First-principles data

Crystal, Symmetry, Theory, Result
KYb2F7, Cmmm, r2SCAN meta-GGA, c-axis electron effective mass 15 m_e
alpha-CaCr2O4, -, r2SCAN+U, m_e*[100] 1.7 m_e; c-axis electron effective mass 3.5 m_e; electron effective mass along b 41 m_e
Ca3Ni2V3O12, I-42d, r2SCAN+U, ab-plane effective electron mass 12 m_e; c-axis electron effective mass 21 m_e
AsPS4, P-1, r2SCAN+rVV10, electron effective mass at 9° from the normal to the bc plane 2.5 m_e; effective mass of electrons at an angle of 9° to the crystallographic b axis 2.9 m_e; c-axis electron effective mass 8.6 m_e